Simulation summary

polar orthorhombic hafnium dioxide in Pca2₁, no. 29, fluorine on the oxygen site complexed with titanium on the hafnium site, charge-state-specific ground-state geometry by DD-r2SCAN (remark: not checked against measurements) -> lowest eigenvalue of the elastic dipole tensor in charge state +1, with the Fermi level at the VBM (positive for lattice expansion) -11.4 eV, middle principal elastic dipole moment at charge +1, Fermi level at VBM (sign convention: positive expands the crystal) -5.3 eV, highest elastic dipole principal value for the defect with charge +1, Fermi level at the top of the valence band (expansion positive) -1.7 eV
α-gallium(III) nitride, technetium on the gallium site, charge-state-specific ground-state geometry by r²SCAN (remark: not checked against measurements) -> lowest eigenvalue of the elastic dipole tensor in charge state +2, with the Fermi level at the VBM (positive for lattice expansion) 1.2 eV, middle principal elastic dipole moment at charge +2, Fermi level at VBM (sign convention: positive expands the crystal) 9.1 eV, highest elastic dipole principal value for the defect with charge +2, Fermi level at the top of the valence band (expansion positive) 9.1 eV
bixbyite indium sesquioxide, carbon on the oxygen site complexed with fluorine on the oxygen site, charge-state-specific ground-state geometry by r²SCAN (remark: not checked against measurements) -> lowest eigenvalue of the elastic dipole tensor in charge state +1, with the Fermi level at the VBM (positive for lattice expansion) -0.1 eV, middle principal elastic dipole moment at charge +1, Fermi level at VBM (sign convention: positive expands the crystal) 5.8 eV, highest elastic dipole principal value for the defect with charge +1, Fermi level at the top of the valence band (expansion positive) 17.4 eV
beta-silicon nitride in P6₃/m, no. 176, aluminum on the silicon site, charge-state-specific ground-state geometry by HSE (remark: the supercell may bias an open shell's anisotropy; not checked against measurements) -> lowest eigenvalue of the elastic dipole tensor in charge state 0 (positive for lattice expansion) 4.5 eV, middle principal value of the elastic dipole tensor P_ij at q = 0 (positive = expands the crystal) 7.9 eV, largest principal value of the elastic dipole tensor in charge state 0 (positive for lattice expansion) 11.2 eV